Calculated properties

Within HSE, Ca5ZnO6 (C2/m) is found to have a theoretical electronic band gap of 4.88 eV.